Calculated properties

| Compound | Space group | Case | Method | Remark | Result |
|---|---|---|---|---|---|
| SiGe | Pmma | - | PET-OMAD-S (machine-learned potential) | - | lowest zone-center optical phonon frequency (negative if imaginary) 93.84 cm^-1 |
| Cu2SeTe | P-6m2 | - | MACE-MPA-0 (machine-learned potential) | - | lowest zone-center optical phonon frequency (negative if imaginary) -76.19 cm^-1 |
| AlInO3 | R-3c | - | DFT-PBEsol | - | lowest zone-center optical phonon frequency (negative if imaginary) -139.0 cm^-1 |
| Hg3P4Zn3 | P-43m | - | PET-OMat-S (machine-learned potential) | - | lowest zone-center optical phonon frequency (negative if imaginary) -43.57 cm^-1 |
| YTiS3 | Pm-3m | - | PET-OMat-S (machine-learned potential) | - | lowest zone-center optical phonon frequency (negative if imaginary) -136.6 cm^-1 |
| Al3C3Sc | P63/mmc | - | DFT-r2SCAN | - | lowest zone-center optical phonon frequency (negative if imaginary) 58.80 cm^-1 |
| CSi4Sn | Cm | - | MACE-MPA-0 (machine-learned potential) | - | lowest zone-center optical phonon frequency (negative if imaginary) 51.99 cm^-1 |
| insoluble anhydrite (CaO4S) | - | - | DFT-PBEsol | - | lowest zone-center optical phonon frequency (negative if imaginary) 59.87 cm^-1 |
| Al2PAs | R3m | -3% uniaxial strain along [0001] | DFT-PBEsol | - | lowest zone-center optical phonon frequency (negative if imaginary) 80.17 cm^-1; mean electronic dielectric constant ε∞ 8.886 |
| AsGaInP | Pmm2 | +2.4% uniaxial strain along [010], other dimensions held | SevenNet-l3i5+D3(BJ) (machine-learned potential) | - | lowest zone-center optical phonon frequency (negative if imaginary) 80.69 cm^-1 |
| S3W | Pm-3m | -2.4% biaxial strain in the (111) plane | DFT-PBEsol | doubtful | lowest zone-center optical phonon frequency (negative if imaginary) 56.94 cm^-1 |
| AgCuN | P-6m2 | - | PET-OMAD-S (machine-learned potential) | - | lowest zone-center optical phonon frequency (negative if imaginary) 91.31 cm^-1 |
| O6Pb2TiZr | Amm2 | - | SevenNet-l3i5 (machine-learned potential) | - | lowest zone-center optical phonon frequency (negative if imaginary) 21.02 cm^-1 |
| hexagonal CdSe | - | -2% uniaxial strain along [0001] | rev-vdW-DF2 | - | lowest zone-center optical phonon frequency (negative if imaginary) 36.08 cm^-1 |
| InN2Y | P3m1 | - | DFT (LDA) | - | lowest zone-center optical phonon frequency (negative if imaginary) 107.4 cm^-1 |
| GeO4Ti | P63mc | - | r2SCAN+D3(BJ) | - | lowest zone-center optical phonon frequency (negative if imaginary) -65.70 cm^-1; mean electronic dielectric constant ε∞ 2.513; mean long-wavelength refractive index 1.585; Δn (ne − no) 0.003 |